crystal, case, method, result
CsCl-type NiAl bicrystal with Al-for-Ni substitution at its Σ5 (310)[001] symmetric tilt boundary, 1.29 solute atoms per nm², DFT (r2SCAN), "shortest Al-Ni distance 2.24 Å; shortest Al-Al distance 2.63 Å; expansion normal to the boundary, relative to the clean one 0.04 Å"
MnP-type NiSi (110) twin boundary with Al in place of Si, 1.47 solute atoms per nm², DFT (r2SCAN), "shortest Al-Ni distance 2.39 Å; shortest Al-Si distance 2.52 Å; Bader charge of the Al solute 2.02 e; expansion normal to the boundary, relative to the clean one 0.00 Å"